First-principles data

| compound | method | remark | Allen-Feldman thermal conductivity at 600 K [W/m-K] |
|---|---|---|---|
| amorphous Sb20Si16Se64 | r2SCAN+rVV10 | a learned potential made the glass; this method failed its lab check; its conductivities tend to be low | 0.146 |